Simulation summary

Crystal & Symmetry & Case & experimental value & Theory & Remark & Result \\
\hline
Zr$_2$Nb$_2$Ta$_4$SiGe$_3$ & I4mm & - & - & GAM & - & cell volume per atom 17.5 A^3/atom \\
HfZr$_2$TiSe$_8$ & P3m1 & - & - & r2SCAN+D3(BJ) & - & lattice constant a 3.724 Å; cell length c 24.53 Å \\
CaMg$_2$La & Fm$\bar{3}$m & titanium incorporated on the calcium sublattice (Ti$_{\mathrm{Ca}}$), 1 of 8 replaced & - & SevenNet-0 (machine-learned potential) & - & substitution energy 1.03 eV \\
Mg$_2$FeGa$_3$(110) & Cmcm & film thickness 9.0 Å & - & optPBE-vdW & - & work function Φ 4.08 eV \\
Y$_2$InN & Cmcm & - & - & PET-OMat-S (machine-learned potential) & - & cell volume per atom 20.7 A^3/atom \\
MgCd$_6$ZnSe$_8$ & I$\bar{4}$m2 & neutral selenium vacancy (V$_{\mathrm{Se}}$) (next to 3 Cd and 1 Mg), periodic cell with 32 atoms & - & SCAN0 & - & calculated largest energy gap near the Fermi level 2.900 eV; calculated electronic gap between occupied and empty levels 2.900 eV \\
Sc$_2$Zr$_2$O$_7$(010) & C2/m & film thickness 4.4 Å & - & HSE06 & - & calculated E$_g$ (direct) 5.098 eV \\
zinc telluride (ZnTe) & R$\bar{3}$m & 2D sheet, 2 monolayers & ZnTe (F-43m): ionisation energy 5.79 eV & mTASK & - & ionization energy 5.26 eV \\
Ga$_5$AlSn & P4/mmm & cadmium incorporated on the tin sublattice (Cd$_{\mathrm{Sn}}$), 1 of 4 replaced & - & PBEsol & - & mean density of states in a window of roughly ±0.4 eV centred on E$_F$ 0.389 states/eV per atom \\
Sn$_3$Ge$_3$S$_4$Se$_8$ & - & 2D sheet & - & PBEsol & - & directional harmonic mean hole mass ⟨1/m$_h$*⟩⁻¹ 0.353 mₑ \\
W3MoS2Se6 & Cm & Ta substituting for W (next to 6 Se), 1 in 6 & - & rVV10 & - & substitution energy -0.62 eV \\
CrPt$_6$Ni & P4/mmm & - & - & PBEsol & doubtful & mean density of states in a window of roughly ±0.4 eV centred on E$_F$ 1.319 states/eV per atom; spin polarisation in the vicinity of the Fermi level 34.13 %; maximum local spin moment 2.282 μ_B \\
Ca$_2$MoO$_5$(100) & C2 & film thickness 8.6 Å & - & HSEsol & - & calculated band gap 4.29 eV \\
Mg$_3$Y$_3$PtPd$_2$ & P31m & silver incorporated on the magnesium sublattice (Ag$_{\mathrm{Mg}}$), 1 of 9 replaced & - & PBEsol & - & substitution energy 0.15 eV \\
LaRh$_4$Ge$_2$(100) & P4$_2$/mnm & film thickness 11.6 Å & - & r2SCAN+SOC & doubtful: it includes the strain energy of another functional's geometry & surface formation energy 1.76 J m-2 \\
Pd$_4$AuCu & - & thin film exposing the (110) face, ~12 Å thick, outermost Au replaced by Li & - & AM05 & - & mean density of states in a window of roughly ±0.2 eV centred on E$_F$ 1.253 states/eV per atom \\